Simulation summary

[ωB97M-V//ωB97X-D3(BJ)] gas-phase unimolecular decomposition of the Ru(CO)3(OH2) cation to the Ru(CO)2(OH2) cation and neutral CO (remark: not checked against measurements; far from the other functionals): 0 K dissociation energy = 1.44 eV
[r²SCAN+rVV10//rev-vdW-DF2] surface reaction RuH(PF3)3_ads → RuH(PF3)2_ads + PF3_ads on RuAl(100), Al termination (remark: the same calculation in rev-vdW-DF2 missed its lab check; only an estimate, as no saddle converged): activation energy (Ea) relative to the adsorbed reactant state = 0.85 eV
[r²SCAN+rVV10] single-atom F adsorbate on free-standing puckered GeS monolayer (remark: not checked against measurements): binding energy of the free neutral atom to the sheet (positive if bound) = 3.24 eV
[r²SCAN+rVV10] Sn-doped rutile TiO2 (1 Sn replacing Ti in 16 formula units), stress-free, space group Fmmm, the ideal rutile cell's axes a ≤ b (remark: this method missed its lab check; functionals disagree on whether it's polar; undoped rutile TiO2 comes out much too soft): a-axis soft-mode frequency = 35 cm-1, b-axis soft-mode frequency = 35 cm-1, soft phonon frequency for polarization along c = 60 cm-1, soft-mode share of the a-axis lattice permittivity = 0.48, ratio of the soft-mode dielectric strength to the ionic permittivity along b = 0.48, c-axis soft-mode contribution normalized to the c-axis ionic dielectric constant = 0.43
[HSE06 on r²SCAN geometries] reduced-density amorphous InGaZnO4 (ρ = 5.24 g cm⁻³), O atom (bonded to 1 In, 1 Ga and 1 Zn; 2.63 Å from the defect) at an O vacancy holding two H (charge +2; as one H on metal and a hydroxyl; the missing O was bonded to 2 In and 2 Zn; nearest metals In at 2.0 Å, In at 2.2 Å, Zn at 2.2 Å, Zn at 2.3 Å and Ga at 3.4 Å) (remark: such values missed their lab check; a learned potential made the glass; the sign means little, as η is near 1): ¹⁷O QCC (C_Q) = 2.79 MHz
[rev-vdW-DF2] Ti(C2H5)Cl3 adsorbed at the Al-terminated γ-TiAl(110) surface (remark: this method missed its lab check): energy of formation from Ti(s), CH4(g), HCl(g) and H2(g) = -4.58 eV
[optB88-vdW//rev-vdW-DF2] reaction cod* → cyclo[CCH2CH2CHCHCH2CH2CH]* + H* on Ir(111), cod: 1,5-cyclooctadiene (remark: the same calculation in rev-vdW-DF2 missed its lab check): activation energy (Ea) relative to the adsorbed reactant state = 0.25 eV, Ea,app (from the gas-phase reactant) = -1.71 eV
[harmonic transition-state theory on RPBE//rev-vdW-DF2] CH3CCH3(a) → CH3CCH2(a) + H(a) on CoSi(100)-Co/Si: base-10 logarithm of the forward reaction rate constant in s⁻¹ at 200 °C = 11.0, base-10 logarithm of the forward reaction rate constant in s⁻¹ at 300 °C = 11.4, base-10 logarithm of the forward reaction rate constant in s⁻¹ at 400 °C = 11.7, common logarithm of the rate constant of the back reaction in s⁻¹ per site, at 300 °C and unit coverages = 9.8
[one-shot HSE06 on r²SCAN+rVV10 orbitals and geometries] freestanding (111)-oriented monoclinic ZrO2 (P21/c) thin film with a thickness of 5 cation layers, with 3 NH3 taken up on each face per 49 Å² cell (remark: not checked against measurements; sensitive to the arrangement of H; the k-mesh can miss a band edge): average ionization potential of the two surfaces = 5.26 eV, electron affinity E_vac − EC (avg. of both sides) = 0.69 eV, calculated energy gap (counting any surface states) = 4.6 eV
[ωB97X-D3(BJ)] gas-phase reaction Hf(N(CH3)2)3Cp + SiH3NHSiH3 → Hf(N(SiH3)2)(N(CH3)2)3 + CpH, second reactant: a molecular model of an imide bridge; surface modeled: silicon nitride: new Hf–N bond length in the first product = 2.09 Å, Mayer's bond order for the new hafnium-nitrogen bond in the first-listed product = 0.88, q_Hirshfeld(Hf) in product 1 = 0.72 e, length of the new hydrogen–carbon bond in the second reaction product = 1.11 Å, Mayer bond index for the H-C bond formed in the second product = 0.92
[HSE06] beta-silicon nitride, nitrogen–silicon divacancy, charge +1, spin 1, on the N site with 3 Si at a mean 1.73 Å, about C1 symmetry, nucleus: N with 2 Si at 1.71 to 1.72 Å, 3.02 Å from the atom with the most spin: principal component of A(¹⁴N) with the smallest absolute value = -0.36 MHz, intermediate-magnitude principal value of the ¹⁴N hyperfine tensor = -0.87 MHz, A(¹⁴N) principal value (largest in magnitude) = 54.6 MHz, core contribution to A_iso(¹⁴N) = -18.3 MHz
[r²SCAN+rVV10] phosphosilicate glass with one P to eight Si (modelled as Si32P4O74), reaction Si-O + HF → Si-F + H-O of one molecule with one Si-O bond, at one 1.62 Å bond picked as typical, with the attacked Si bonded to 4 O, and the leaving O to 2 Si at an angle of 148° to the bond (remark: this method missed its lab check on reaction energies; the glass is a bond-switching model): Gibbs free energy of reaction at 25 °C with each gas at 1 bar = 0.61 eV, Gibbs free energy of reaction at 400 °C with each gas at 1 bar = 1.17 eV, Gibbs free energy of reaction at 900 °C with each gas at 1 bar = 1.89 eV
[RPBE on r²SCAN geometries] an extra V atom in amorphous Ta36Si14N50, relaxed from the largest voids, mean over sites (remark: not checked against measurements; a learned potential made the glass; the glass settled further at some sites): heat of solution relative to bulk V = -0.31 eV
[RPBE] a single Ti adatom on W(110) (remark: the same calculation in r2SCAN+rVV10 missed its lab check on barriers): hopping barrier along the easiest diffusion direction = 0.472 eV
[scalar-relativistic MP2] isolated neutral V–Ni diatomic system, lowest electronic state found, classical scattering by the repulsive part of the potential, by centre-of-mass energy (remark: not checked against measurements; less sure, as one determinant describes the pair poorly; far from CCSD(T), as second order isn't enough): transport cross section at 100 eV = 2.97 Å², transport cross section at 300 eV = 1.87 Å², transport cross section at 1000 eV = 1.02 Å², transport cross section at 3000 eV = 0.531 Å²
[TASK] vacant O site near the boundary between non-crystalline Hf0.5Zr0.5O2 and non-crystalline SiO2, 5.6 Å into the amorphous Hf0.5Zr0.5O2 from interface 1, at a site bonded to 3 Zr (remark: one site in one model; the glass itself may hold the carrier; not converged with the cell's size; the same calculation in HSE06 missed its lab check): 0/-1 trap level above the valence band edge of amorphous Hf0.5Zr0.5O2 = 4.12 eV, -1/-2 trap level above the valence band edge of amorphous Hf0.5Zr0.5O2 = 4.33 eV